Q: What does r2SCAN+rVV10 with HSE06 band edges give for Ag on Cd's site in CdS in P63mc (site 2b at 1/3 2/3 0.83, in the growth that favours it most) (remark: further charges may be stable)?
A: The formation energy with the Fermi level at midgap is 0.70 eV.